DFT results

Crystal, Symmetry, System, Method, Remark, Result, experimental value
Br6Cs2MgTi, P-3m1, -, SCAN, doubtful, density of states within about 0.4 eV of the Fermi level 0.294 states/eV per atom; spin polarisation near the Fermi level 100 %, -
α-CsO4Re(001), -, 14.7 Å film, HSE06@PBE, -, electron affinity 2.65 eV, -
LaSbO4, Pbcn, "(001) surface, 7.7 Å film", PBE0@PBE, -, theoretical smallest direct gap 4.654 eV, -
MoPdS6Ti, Cm, "Se_S defect (site 4 of 6), 1 in 18", r2SCAN+D3(BJ), -, density of states within about 0.4 eV of the Fermi level 0.208 states/eV per atom, -
BiClSe(010), Pnma, 8.3 Å film, MS2, doubtful: it includes the strain energy of another functional's geometry, surface energy 0.29 J/m2, -
ordered Cd0.5Zn0.5O(11-20), P3m1, 8.4 Å film, DFT-PBEsol, -, electron affinity 5.01 eV, -
CGe2Si3, I-4m2, "neutral Si_Ge defect, 30-atom cell, from the pure elements", TPSS, doubtful: it includes the strain energy of another functional's geometry, defect formation energy -0.54 eV, -
O2Ti(10-11), P3121, 3.9 Å film, DFT-PBE, -, ionization energy 7.42 eV, O2Ti (phase not stated): ionisation energy = 7.3 eV
Mo2C, Pbcn, "(010) surface, 12.1 Å film", DFT-PBE, -, surface energy 2.99 J/m2, -
ordered Cd0.25Zn0.75S, -, "(11-20) slab, about 8 Å thick (on the ordered crystal's own axes)", revPBE, -, electron affinity 3.74 eV, -
MgAl, P2/m, "Li substituting for Mg (13-fold site), 16.7% Li", WC, -, density of states within about 0.4 eV of the Fermi level 0.404 states/eV per atom, -
HfNTi(100), Cmmm, 7.0 Å film, revPBE, -, work function 2.86 eV, -
AlAsGa2P2, P3m1, "Mg_Al defect, 1 in 4", DFT-r2SCAN, -, substitution energy 1.10 eV, -
NbS2Se4TaW, -, "neutral V_S defect (next to 2 Ta and 1 W) in a sheet, 27-atom cell", DFT-PBEsol, -, theoretical widest gap near the Fermi level 0.995 eV; theoretical gap between filled and empty levels 0.149 eV, -
BaCu3Ga4, P4/mmm, "neutral Ba interstitial, 32-atom cell, from the pure elements", PET-OMAD-S (machine-learned potential), -, defect formation energy 0.67 eV, -
GeN4Si2, P21/m, -, GLLB-SC, -, theoretical smallest direct gap 5.681 eV, -
PdNi, -, "(100) film, about 13 Å thick ({111} on the underlying cubic axes), with Au for the outermost Pd", DFT-PBEsol, -, work function 5.34 eV, -
HfTiSe2Te2, P3m1, -, PBE+D3(BJ), doubtful, density of states within about 0.4 eV of the Fermi level 0.344 states/eV per atom, -
MoO6TiZn(010), Cm, 5.5 Å film, DFT (LDA), -, mean distance to the nearest neighbour 1.812 Å; distance between the film's outermost nuclei 5.864 Å; shortest distance between two atoms 1.676 Å, -
B3As2Sb, P3m1, "(11-20) surface, 5.2 Å film", revTPSS, doubtful: it includes the strain energy of another functional's geometry, surface energy 1.28 J/m2, -
MoReS4, Cm, "2D sheet, 2 layers", PBE+D3(BJ), -, cleavage energy 0.59 J/m2, -
CoPtNi, P2/m, -, DFT-PBE, -, energy of formation -0.06 eV/atom, -
ordered WNbSe1.5S0.5Te2, P3m1, -, PET-OMat-S (machine-learned potential), doubtful: it includes the strain energy of another functional's geometry, energy of formation -0.46 eV/atom, -
In2O3, -, "(0001) film, about 10 Å thick, with Ga for the outermost In", DFT-PBE, -, electron affinity 5.35 eV, -
monoclinic ZrO2, P21/c, "(001) surface, 5.3 Å film", DFT-PBEsol, doubtful: it includes the strain energy of another functional's geometry, surface energy 1.31 J/m2, "ZrO2 (monoclinic, P21/c): mean surface energy = 3.4 J/m² (surface enthalpy, anhydrous surface, averaged over facets, calorimetry on nanoparticles)"
KHgAs, P63/mmc, "Ga substituting for Hg, 1 in 8", r2SCAN+D3(BJ), "doubtful: the moment doesn't fit the electron count, so bands are partly filled on this k-mesh", net spin moment of the cell 0.556 μB; largest spin moment on one atom 0.051 μB, -
PtCuAl3, P3m1, "(11-20) surface, 8.4 Å film", DFT-PBE, -, work function 4.64 eV, -
C2NbV(11-20), P-6m2, 6.1 Å film, DFT-PBEsol, -, mean distance to the nearest neighbour 1.919 Å; distance between the film's outermost nuclei 4.623 Å; shortest distance between two atoms 1.498 Å, -
CNb, P63/mmc, -, DFT-PBE, -, density of states within about 0.4 eV of the Fermi level 0.478 states/eV per atom, -
NbTiO4, P4/mmm, -, DFT-PBEsol, -, net moment 0.16 μB/atom, -
ordered Ga0.5Al0.5N, R3m, -, HSE06@PBE, -, theoretical smallest direct gap 3.802 eV, -
ordered InGa0.5Al0.5O3, P-6m2, "Pb_In defect, 1 in 6", DFT-PBE, "doubtful: the moment doesn't fit the electron count, so bands are partly filled on this k-mesh", net spin moment of the cell 0.893 μB; largest spin moment on one atom 0.218 μB, -